adsorbed Ta(CH3O)3N on ε-TaN(10-11) (N termination) was studied in rev-vdW-DF2, where its d_Ta–N of the adsorbed species equals 1.94 angstrom.